r2SCAN meta-GGA predicts that Sc3C2 (P-3m1) (at 10 GPa) has a lattice parameter a of 3.403 Å, a cell length c of 6.862 Å, a density of 3.834 g/cc, a ⟨dNN⟩ of 2.225 Å, a d_min(Sc–first shell) of 2.177 Å and a distance from scandium to the furthest atom in its first coordination sphere of 2.416 Å. DFT (PBEsol) gives CaReF6 (R-3, no. 148) ((11-20) biaxial strain, ε = +1%) a lattice parameter a of 5.921 Å, a cell length c of 14.66 Å, a density of 3.830 g/cc, a ⟨dNN⟩ of 1.990 Å, a d_min(Re–first shell) of 1.953 Å and a distance from rhenium to the furthest atom in its first coordination sphere of 1.956 Å. r2SCAN meta-GGA predicts that ordered Rb0.5K0.5LiSe (P4mm, no. 99) has a lattice parameter a of 4.553 Å, a cell length c of 7.403 Å, a density of 3.206 g/cc, a ⟨dNN⟩ of 2.896 Å, a d_min(Rb–first shell) of 3.421 Å and a distance from rubidium to the furthest atom in its first coordination sphere of 3.464 Å. r2SCAN meta-GGA gives PbTi2SnO6 (Amm2) (+3.6% biaxial strain in the (001) plane) a lattice parameter a of 3.956 Å, a unit cell dimension b of 7.881 Å, a density of 6.521 g/cc, a ⟨dNN⟩ of 1.983 Å, a d_min(O–first shell) of 1.731 Å and a distance from oxygen to the furthest atom in its first coordination sphere of 2.053 Å. r2SCAN meta-GGA predicts that Cs2HgF5 (P4/mmm, no. 123) has a lattice parameter a of 6.370 Å, a cell length c of 4.600 Å, a density of 4.995 g/cc and a ⟨dNN⟩ of 2.398 Å. r2SCAN meta-GGA gives ordered Sn0.25Ge0.125Si0.625 (P3m1, no. 156) ((0001) biaxial strain, ε = +0.8%) a lattice parameter a of 4.084 Å, a cell length c of 13.40 Å, a density of 3.864 g/cc, a ⟨dNN⟩ of 2.461 Å, a d_min(Ge–first shell) of 2.416 Å and a distance from germanium to the furthest atom in its first coordination sphere of 2.480 Å. HSE06 hybrid DFT gives SiSn (P63mc) a lattice parameter a of 4.246 Å, a cell length c of 20.82 Å, a density of 4.499 g/cc, a ⟨dNN⟩ of 2.598 Å, a d_min(Sn–first shell) of 2.597 Å and a distance from tin to the furthest atom in its first coordination sphere of 2.614 Å. HSE06 hybrid DFT predicts that Pb4MgS3Se2 (I4mm, no. 107) has a lattice parameter a of 4.212 Å, a cell length c of 29.72 Å, a density of 6.975 g/cc and a ⟨dNN⟩ of 2.754 Å.